(110) 180° domain wall in tetragonal PbTiO3, with a and b clamped to SrTiO3 by HSE06 on r2SCAN+rVV10 geometries (remark: not checked against measurements) => wall energy 180.5 mJ/m²
180° polarization domain wall on the (010) plane of orthorhombic ZrO2 (space group No. 29, Pca2_1), with the tetragonal pattern kept and the polar layers in register, at +2% biaxial strain across the polar axis by LDA on r2SCAN+rVV10 geometries (remark: not checked against measurements) => wall energy 298.5 mJ/m², barrier for the whole wall to move one step (with oxygen staying in its cation tetrahedron) 19.5 mJ/m²
180° polarization domain wall on the (010) plane of orthorhombic HfO2 (space group No. 29, Pca2_1), with the tetragonal pattern reversed and the polar layers shifted by half a cell, strained across the polar axis by 0% along a and -3% along b by GGA-PBEsol (remark: not checked against measurements; a lower form on the path isn't counted) => wall energy 338.9 mJ/m², barrier for the whole wall to move one step (with oxygen staying in its cation tetrahedron) 591.5 mJ/m²
180° polarization domain wall on the (010) plane of orthorhombic Hf0.929Ti0.071O2 (space group No. 29, Pca2_1), with the tetragonal pattern reversed and the polar layers in register, which is locally Pbca, one random arrangement of 168 sites by PBEsol on r2SCAN+rVV10 geometries (remark: not checked against measurements) => wall energy -25 mJ/m², mean barrier for the wall to move one step, held flat (with oxygen crossing the cation plane) 236 mJ/m²
180° polarization domain wall on the (010) plane of orthorhombic Hf0.5Zr0.5O2 (space group No. 29, Pca2_1), with the tetragonal pattern reversed and the polar layers in register, which is locally Pbca, cations ordered in planes that alternate along c, at +2% biaxial strain across the polar axis by r²SCAN (remark: not checked against measurements) => wall energy 36 mJ/m², barrier for the whole wall to move one step (with oxygen crossing the cation plane) 245.8 mJ/m², change in polarization across the wall (with oxygen crossing the cation plane) 145.3 μC/cm²
the 180° domain wall on (10-10) in wurtzite Al0.796La0.204N, the zigzag inversion boundary IDB*, one random arrangement of 216 sites by PBEsol on r2SCAN+rVV10 geometries (remark: not checked against measurements) => wall energy 136 mJ/m², mean barrier for the wall to move one step, held flat 442 mJ/m²
the 180° domain wall on (10-10) in wurtzite Al0.667Y0.333N, the zigzag inversion boundary IDB*, one random arrangement of 216 sites by HSE06 on r2SCAN+rVV10 geometries (remark: not checked against measurements) => wall energy 119 mJ/m², mean barrier for the wall to move one step, held flat 350 mJ/m²
w-ZnO with a 180° domain wall on (21-30), an IDB* with a kink every 2½ cells, whose step moves those kinks, at +5% biaxial strain across the polar axis by GGA-PBEsol (remark: not checked against measurements) => wall energy 120.7 mJ/m², barrier for the whole wall to move one step 35.0 mJ/m², change in polarization across the wall 127.5 μC/cm²
the 180° domain wall on (11-20) in wurtzite Al0.500Sc0.500N, the armchair inversion boundary, one random arrangement of 240 sites by HSE06 on r2SCAN+rVV10 geometries (remark: not checked against measurements) => wall energy 119 mJ/m²
w-GaN with a 180° domain wall on (21-30), an IDB* with a kink every 2½ cells, whose step moves those kinks, at +4% biaxial strain across the polar axis by r2SCAN+rVV10 (remark: not checked against measurements) => wall energy 303.1 mJ/m², barrier for the whole wall to move one step 157.6 mJ/m², field that removes the barrier for the whole wall to move at 0 K 21 MV/cm, change in polarization across the wall 240.5 μC/cm²
w-Al0.926Mg0.037Hf0.037N with a 180° domain wall on (10-10), the zigzag inversion boundary IDB*, one random arrangement of 216 sites by r2SCAN on r2SCAN+rVV10 geometries (remark: not checked against measurements) => wall energy 221 mJ/m², mean barrier for the wall to move one step, held flat 481 mJ/m²
the 180° domain wall on (10-10) in wurtzite Al0.926Y0.037B0.037N, the zigzag inversion boundary IDB*, one random arrangement of 216 sites by LDA on r2SCAN+rVV10 geometries (remark: not checked against measurements) => wall energy 241 mJ/m², mean barrier for the wall to move one step, held flat 507 mJ/m²
w-CuBr with a 180° domain wall on (10-10), the zigzag inversion boundary IDB*, at +3% biaxial strain across the polar axis by r²SCAN (remark: not checked against measurements) => wall energy 21.7 mJ/m², barrier for the whole wall to move one step 49.5 mJ/m², change in polarization across the wall 52.9 μC/cm²
w-Al0.833Sc0.083Y0.083N with a 180° domain wall on (10-10), the zigzag inversion boundary IDB*, one random arrangement of 216 sites by LDA on r2SCAN+rVV10 geometries (remark: not checked against measurements) => wall energy 197 mJ/m², mean barrier for the wall to move one step, held flat 467 mJ/m²
the 180° domain wall on (10-10) in wurtzite Ga0.630Sc0.370N, the zigzag inversion boundary IDB*, one random arrangement of 216 sites by HSE06 on r2SCAN+rVV10 geometries (remark: not checked against measurements) => wall energy 179 mJ/m², mean barrier for the wall to move one step, held flat 305 mJ/m²
w-ZnSe with a 180° domain wall on (11-20), the armchair inversion boundary, at -3% biaxial strain across the polar axis by GGA-PBEsol (remark: not checked against measurements) => wall energy 201.3 mJ/m², barrier for the whole wall to move one step 154.6 mJ/m², change in polarization across the wall 125.8 μC/cm²
180° polarization domain wall on the (010) plane of orthorhombic Hf0.857La0.071Ta0.071O2 (space group No. 29, Pca2_1), with the tetragonal pattern reversed and the polar layers in register, which is locally Pbca, one random arrangement of 168 sites by r2SCAN+rVV10 (remark: not checked against measurements) => wall energy -53 mJ/m², mean barrier for the wall to move one step, held flat (with oxygen crossing the cation plane) 284 mJ/m²
w-MgSe with a 180° domain wall on (10-10), the zigzag inversion boundary IDB*, at -3% biaxial strain across the polar axis by HSE06 on r2SCAN+rVV10 geometries (remark: not checked against measurements) => wall energy 88 mJ/m², barrier for the whole wall to move one step 233.5 mJ/m²
the 180° domain wall on (11-20) in wurtzite Al0.833Ga0.167N, the armchair inversion boundary, one random arrangement of 240 sites by HSE06 on r2SCAN+rVV10 geometries (remark: not checked against measurements) => wall energy 303 mJ/m², mean barrier for the wall to move one step, held flat 318 mJ/m²
w-Al0.667Mg0.167Ti0.167N with a 180° domain wall on (11-20), the armchair inversion boundary, one random arrangement of 240 sites by r2SCAN on r2SCAN+rVV10 geometries (remark: not checked against measurements) => wall energy 243 mJ/m², mean barrier for the wall to move one step, held flat 162 mJ/m²
w-BN with a 180° domain wall on (31-40), an IDB* with a kink every 3½ cells, whose step moves those kinks by r²SCAN (remark: not checked against measurements) => wall energy 895.3 mJ/m², barrier for the whole wall to move one step 462.3 mJ/m², change in polarization across the wall 425.5 μC/cm²
180° (10-10) wall in R3c-structured LiNbO3, the X wall, at -2% biaxial strain across the polar axis by GGA-PBEsol (remark: not checked against measurements) => wall energy 174.8 mJ/m², barrier for the whole wall to move one step 27.2 mJ/m², change in polarization across the wall 169.0 μC/cm²
w-Al0.583Sc0.417N with a 180° domain wall on (10-10), the zigzag inversion boundary IDB*, one random arrangement of 216 sites by PBEsol on r2SCAN+rVV10 geometries (remark: not checked against measurements) => wall energy 150 mJ/m², mean barrier for the wall to move one step, held flat 211 mJ/m²
w-InN with a 180° domain wall on (21-30), an IDB* with a kink every 2½ cells, whose step moves those kinks by HSE06 on r2SCAN+rVV10 geometries (remark: not checked against measurements) => wall energy 228.9 mJ/m², barrier for the whole wall to move one step 138.2 mJ/m²